According to HSE06 + one-dimensional multiphonon theory, tin on the zirconium site (Sn_Zr) in m-O₂Zr (net spin moment: 1 μB for charge +1, 0 μB for charge 0) (remark: the host also self-traps holes; from an extrapolated curve; such values missed their lab check badly, and real capture can be far faster) has a hole capture cross section by direct multiphonon emission at 300 K for the defect in charge state 0 of 9.1e-16 cm², a hole capture cross section by direct multiphonon emission at 150 K for the defect in charge state 0 of 1.6e-16 cm², a hole capture cross section by direct multiphonon emission at 450 K for the defect in charge state 0 of 2.2e-15 cm², a nonradiative hole capture coefficient at 300 K, direct multiphonon emission, for a centre initially in charge state 0 of 5.8e-09 cm³/s and an apparent activation energy Eσ for hole capture at charge 0, from the cross-section near 300 K of 0.06 eV.
At the HISS + one-dimensional multiphonon theory with HSE06 coupling level, Ge on Si's site next to interstitial H in beta-Si3N4 (space group P63/m) (net spin 1 μB at charge -2 and 0 μB at charge -3, in a metastable form at charge -3) (remark: it has rearranged away from the named sites; one charge is never the lowest (negative U); the pair isn't bound at some charges; the repulsion is overstated; depends on where the coupling is taken; such values missed their lab check badly, and real capture can be far faster) shows a σn (direct multiphonon, 300 K, q = -2) of 3.2e-23 cm².
According to HSE06 + one-dimensional multiphonon theory, P on Si's site next to a vacancy of C in 4H-SiC (space group P63mc) (on the quasi-cubic site of C and the quasi-cubic site of Si, net spin 1 μB at charge +2 and 0 μB at charge +1, in a metastable form at charge +1) (remark: other routes probably dominate; such values missed their lab check badly, and real capture can be far faster) has a hole capture cross section by direct multiphonon emission at 300 K for the defect in charge state +1 of 1.2e-22 cm², a hole capture cross section by direct multiphonon emission at 150 K for the defect in charge state +1 of 1.4e-23 cm², a hole capture cross section by direct multiphonon emission at 450 K for the defect in charge state +1 of 3.8e-22 cm², a nonradiative hole capture coefficient at 300 K, direct multiphonon emission, for a centre initially in charge state +1 of 1.1e-15 cm³/s and an apparent activation energy Eσ for hole capture at charge +1, from the cross-section near 300 K of 0.08 eV.
According to DD-r²SCAN + one-dimensional multiphonon theory with HSE06 coupling, the zinc–oxygen complex (Zn_Si–Oᵢ) in diamond cubic Si (net spin moment: 1 μB for charge -1, 0 μB for charge -2) (remark: the pair isn't bound at some charges; one vibration describes it poorly; from an extrapolated curve; other routes probably dominate; such values missed their lab check badly, and real capture can be far faster) has a hole capture cross section by direct multiphonon emission at 300 K for the defect in charge state -2 of 2.7e-24 cm².
According to r²SCAN + one-dimensional multiphonon theory with HSE06 coupling, the oxygen–vacancy complex (O_As–V_As) in zincblende AsGa (space group F-43m) (net spin moment: 0 μB for charge 0, 1 μB for charge -1) (remark: one charge is never the lowest (negative U); the same atoms are lower as another defect; from an extrapolated curve; other routes probably dominate; such values missed their lab check badly, and real capture can be far faster) has a hole capture cross section by direct multiphonon emission at 300 K for the defect in charge state -1 of 1.5e-19 cm².
According to HSE06 + one-dimensional multiphonon theory, the fluorine–hydrogen complex (F_O–Hᵢ) in α-quartz O₂Si (space group P3₂21) (net spin moment: 1 μB for charge +1, 0 μB for charge 0) (remark: one charge is never the lowest (negative U); one vibration describes it poorly; from an extrapolated curve; other routes probably dominate; such values missed their lab check badly, and real capture can be far faster) has a hole capture cross section by direct multiphonon emission at 300 K for the defect in charge state 0 of 2.8e-17 cm², a hole capture cross section by direct multiphonon emission at 150 K for the defect in charge state 0 of 1.6e-17 cm², a hole capture cross section by direct multiphonon emission at 450 K for the defect in charge state 0 of 4.8e-17 cm², a nonradiative hole capture coefficient at 300 K, direct multiphonon emission, for a centre initially in charge state 0 of 1.6e-10 cm³/s and an apparent activation energy Eσ for hole capture at charge 0, from the cross-section near 300 K of 0.03 eV.
At the HISS + one-dimensional multiphonon theory with HSE06 coupling level, Hf on Ga's site in zinc-blende GaP (space group F-43m) (net spin 1 μB at charge 0 and 2 μB at charge -1) (remark: such values missed their lab check badly, and real capture can be far faster) shows a σn (direct multiphonon, 300 K, q = 0) of 1.9e-15 cm².
According to HSE06 + one-dimensional multiphonon theory, the manganese–vacancy complex (Mn_Ga–V_N) in wurtzite GaN (space group P6₃mc) (net spin moment: 3 μB for charge +2, 4 μB for charge +1) (remark: from an extrapolated curve; other routes probably dominate; such values missed their lab check badly, and real capture can be far faster) has a σn (direct multiphonon, 300 K, q = +2) of 3e-24 cm², a σn (direct multiphonon, 450 K, q = +2) of 5.8e-23 cm², a direct multiphonon rate coefficient for electron capture at T = 300 K into the defect with initial charge q = +2 of 7.9e-17 cm³/s and a thermal activation energy of σn near 300 K, electron capture at q = +2 of 0.16 eV.
At the DD-r²SCAN + one-dimensional multiphonon theory with HSE06 coupling level, carbon on the oxygen site (C_O) in hexagonal La₂O₃ (space group P-3m1) (M_tot = 0 μ_B at q = +4, M_tot = 1 μ_B at q = +3, metastable state at q = +3) (remark: it has rearranged away from the named sites; one charge is never the lowest (negative U); from an extrapolated curve; depends on where the coupling is taken; such values missed their lab check badly, and real capture can be far faster) shows a σn (direct multiphonon, 300 K, q = +4) of 6e-17 cm².
According to r²SCAN + one-dimensional multiphonon theory with HSE06 coupling, Si on Hf's site next to W on Hf's site in monoclinic HfO2 (space group P21/c) (net spin 2 μB at charge 0 and 1 μB at charge -1, in a metastable form at charge -1) (remark: from an extrapolated curve; near or past the s-wave limit, so it only shows fast capture; such values missed their lab check badly, and real capture can be far faster) has a σn (direct multiphonon, 300 K, q = 0) of 1.9e-14 cm².
At the HSE06 + one-dimensional multiphonon theory level, C on Al's site in α-Al2O3 (space group R-3c) (net spin 1 μB at charge +2 and 0 μB at charge +1) (remark: from an extrapolated curve; such values missed their lab check badly, and real capture can be far faster) shows a hole capture cross section by direct multiphonon emission at 300 K for the defect in charge state +1 of 4.2e-19 cm², a hole capture cross section by direct multiphonon emission at 150 K for the defect in charge state +1 of 4.7e-20 cm², a hole capture cross section by direct multiphonon emission at 450 K for the defect in charge state +1 of 1.3e-18 cm², a nonradiative hole capture coefficient at 300 K, direct multiphonon emission, for a centre initially in charge state +1 of 3.3e-12 cm³/s and an apparent activation energy Eσ for hole capture at charge +1, from the cross-section near 300 K of 0.08 eV.
According to HSE06 + one-dimensional multiphonon theory, an yttrium monovacancy (V_Y) in cubic O₃Y₂ (space group Ia-3) (on Y bonded to 6 O at 2.28 Å on average, magnetization 2 μB per cell at charge +1 and 1 μB per cell at charge 0) (remark: the carrier moves to other atoms on the way, and a lower barrier may exist; the host also self-traps holes; such values missed their lab check badly, and real capture can be far faster) has a hole capture cross section by direct multiphonon emission at 300 K for the defect in charge state 0 of 1.1e-14 cm², a hole capture cross section by direct multiphonon emission at 150 K for the defect in charge state 0 of 1.7e-14 cm², a hole capture cross section by direct multiphonon emission at 450 K for the defect in charge state 0 of 8.4e-15 cm², a nonradiative hole capture coefficient at 300 K, direct multiphonon emission, for a centre initially in charge state 0 of 7.7e-08 cm³/s and an apparent activation energy Eσ for hole capture at charge 0, from the cross-section near 300 K of -0.02 eV.
According to HSE06 + one-dimensional multiphonon theory, C on O's site in bixbyite In2O3 (space group Ia-3) (net spin 1 μB at charge +3 and 0 μB at charge +2) (remark: it has rearranged away from the named sites; a lower state was found; one charge is never the lowest (negative U); from an extrapolated curve; near or past the s-wave limit, so it only shows fast capture; such values missed their lab check badly, and real capture can be far faster) has a σn (direct multiphonon, 300 K, q = +3) of 8.6e-12 cm², a σn (direct multiphonon, 150 K, q = +3) of 1.7e-11 cm², a σn (direct multiphonon, 450 K, q = +3) of 5.5e-12 cm², a direct multiphonon rate coefficient for electron capture at T = 300 K into the defect with initial charge q = +3 of 0.00021 cm³/s and a thermal activation energy of σn near 300 K, electron capture at q = +3 of -0.03 eV.
At the DD-r²SCAN + one-dimensional multiphonon theory with HSE06 coupling level, rhenium on the aluminum site (Re_Al) in wurtzite AlN (M_tot = 5 μ_B at q = -1, M_tot = 4 μ_B at q = -2, metastable state at q = -2) (remark: the carrier changes its orbital on the way; from an extrapolated curve; such values missed their lab check badly, and real capture can be far faster) shows a σn (direct multiphonon, 300 K, q = -1) of 7.4e-18 cm².
According to HISS + one-dimensional multiphonon theory with HSE06 coupling, the sulfur–vacancy complex (S_O–V_O) in wurtzite OZn (space group P6₃mc) (M_tot = 0 μ_B at q = +2, M_tot = 1 μ_B at q = +1, metastable state at q = +1) (remark: one charge is never the lowest (negative U); such values missed their lab check badly, and real capture can be far faster) has a hole capture cross section by direct multiphonon emission at 300 K for the defect in charge state +1 of 3.3e-23 cm².
At the r²SCAN + one-dimensional multiphonon theory with HSE06 coupling level, a hydrogen interstitial (Hᵢ) in hexagonal GeO₂ (net spin moment: 1 μB for charge 0, 0 μB for charge -1) (remark: one charge is never the lowest (negative U); one vibration describes it poorly; such values missed their lab check badly, and real capture can be far faster) shows a σn (direct multiphonon, 300 K, q = 0) of 1.2e-17 cm².
At the DD-r²SCAN + one-dimensional multiphonon theory with HSE06 coupling level, osmium on the titanium site (Os_Ti) in rutile O₂Ti (space group P4₂/mnm) (net spin moment: 0 μB for charge +4, 1 μB for charge +3) (remark: an unsure charge correction; depends on the cell's size; from an extrapolated curve; other routes probably dominate; such values missed their lab check badly, and real capture can be far faster) shows a σn (direct multiphonon, 300 K, q = +4) of 1e-24 cm².
According to DD-r²SCAN + one-dimensional multiphonon theory with HSE06 coupling, rhodium on the hafnium site (Rh_Hf) in ordered Hf₀.₅Zr₀.₅O₂ (space group Pc) (net spin moment: 1 μB for charge 0, 0 μB for charge -1) (remark: the host also self-traps holes; from an extrapolated curve; other routes probably dominate; depends on where the coupling is taken; such values missed their lab check badly, and real capture can be far faster) has a hole capture cross section by direct multiphonon emission at 300 K for the defect in charge state -1 of 1.7e-19 cm².
At the HSE06 + one-dimensional multiphonon theory level, chromium on the aluminum site (Cr_Al) in cubic AlAs (net spin moment: 3 μB for charge 0, 4 μB for charge -1) (remark: from an extrapolated curve; other routes probably dominate; such values missed their lab check badly, and real capture can be far faster) shows a hole capture cross section by direct multiphonon emission at 300 K for the defect in charge state -1 of 2e-23 cm², a hole capture cross section by direct multiphonon emission at 450 K for the defect in charge state -1 of 1.5e-21 cm², a nonradiative hole capture coefficient at 300 K, direct multiphonon emission, for a centre initially in charge state -1 of 2.4e-16 cm³/s and an apparent activation energy Eσ for hole capture at charge -1, from the cross-section near 300 K of 0.27 eV.
At the HISS + one-dimensional multiphonon theory with HSE06 coupling level, the gallium–oxygen complex (Ga_Zn–Oᵢ) in GaInO₄Zn (space group P2/m) (no cation disorder, net spin moment per supercell 1 μB in charge state 0 and 0 μB in charge state -1) (remark: one charge is never the lowest (negative U); depends on where the coupling is taken; such values missed their lab check badly, and real capture can be far faster) shows a σn (direct multiphonon, 300 K, q = 0) of 8.9e-17 cm².
According to HSE06 + one-dimensional multiphonon theory, interstitial H in zinc-blende ZnS (space group F-43m) (net spin 1 μB at charge 0 and 0 μB at charge -1) (remark: one charge is never the lowest (negative U); such values missed their lab check badly, and real capture can be far faster) has a σn (direct multiphonon, 300 K, q = 0) of 1.3e-17 cm², a σn (direct multiphonon, 150 K, q = 0) of 3.4e-19 cm², a σn (direct multiphonon, 450 K, q = 0) of 9.9e-17 cm², a direct multiphonon rate coefficient for electron capture at T = 300 K into the defect with initial charge q = 0 of 3.3e-10 cm³/s and a thermal activation energy of σn near 300 K, electron capture at q = 0 of 0.14 eV.
According to HISS + one-dimensional multiphonon theory with HSE06 coupling, ruthenium on the titanium site (Ru_Ti) in antiferrodistortive O₃SrTi (net spin moment: 3 μB for charge +1, 2 μB for charge 0) (remark: depends on the cell's size; may include a distortion of the host itself; depends on where the coupling is taken; such values missed their lab check badly, and real capture can be far faster) has a hole capture cross section by direct multiphonon emission at 300 K for the defect in charge state 0 of 1.4e-19 cm².
According to HSE06 + one-dimensional multiphonon theory, a Cu substitutional on B in zinc-blende BN (spin state with total moment 2 μB for defect charge 0 and 1 μB for defect charge -1, metastable form of the defect at charge 0) (remark: the carrier changes its orbital on the way; from an extrapolated curve; other routes probably dominate; such values missed their lab check badly, and real capture can be far faster) has a hole capture cross section by direct multiphonon emission at 300 K for the defect in charge state -1 of 1.7e-19 cm², a hole capture cross section by direct multiphonon emission at 150 K for the defect in charge state -1 of 2.3e-19 cm², a hole capture cross section by direct multiphonon emission at 450 K for the defect in charge state -1 of 2.1e-19 cm², a nonradiative hole capture coefficient at 300 K, direct multiphonon emission, for a centre initially in charge state -1 of 2e-12 cm³/s and an apparent activation energy Eσ for hole capture at charge -1, from the cross-section near 300 K of 0.00 eV.